First-principles data

Formula  Symmetry  System  Theory  Remark  Result
monoclinic NbW  Pm  -  PBE  -  cell parameter a 3.225 Å; b-axis length 4.579 Å; unit-cell edge length c 7.074 Å; calculated density 13.55 g/cc; mean NN distance 2.766 Å; mean Nb–neighbor distance (8 nearest neighbors) 2.814 Å
rhombohedral AuCuNi4Sn2  R-3m  -  PET-OMat-S (machine-learned potential)  -  formation energy -0.12 eV atom⁻¹
tetragonal Ga2S2Te  I41md  -  PBE  -  cell parameter a 7.232 Å; unit-cell edge length c 10.40 Å
monoclinic AgAu3I4In4N4  C2  -  PET-MAD-S 1.6 (machine-learned potential)  -  bulk modulus K 57 GPa
trigonal Ga2NP(11-20)  P3m1  5.3 Å thick  SevenNet-l3i5 (machine-learned potential)  -  surface energy per unit area 0.42 J/m²
tetragonal LiPt6Zn  P4/mmm  -  r2SCAN  -  density of states within about 0.4 eV of the Fermi energy 0.649 states/eV per atom
AgGaO2  P3m1  (11-20) surface, 7.8 Å film  PBE  doubtful: it includes the strain energy of another functional's geometry  surface energy per unit area -0.20 J/m²
FeB-type hafnium monosilicide(100)  -  3.4 Å thick  SevenNet-l3i5 (machine-learned potential)  -  surface energy per unit area 2.10 J/m²
monoclinic GeNa4O6Si  Cm  -  PBE0  doubtful: it includes the strain energy of another functional's geometry  ΔE_mix vs. Cmc21 Na2SiO3 and Cmc21 Na2GeO3 2.55 meV per atom
monoclinic GeIn2O7Si  Cm  neutral lithium interstitial defect, 33 atoms per supercell  mBJ  -  computed largest spacing between adjacent energy levels near the Fermi level 4.477 eV; computed ε(lowest unoccupied) − ε(highest occupied) 0.000 eV
orthorhombic molybdenum digermanide  -  -  PBE  -  density of states within about 0.4 eV of the Fermi energy 0.143 states/eV per atom
monoclinic ordered Ga1.5Al0.5S3  Cm  neutral gallium vacancy (site 3 of 3), 30 atoms per supercell  r2SCAN  -  total spin moment per cell 1 μ_B; maximum local spin moment 0.235 μ_B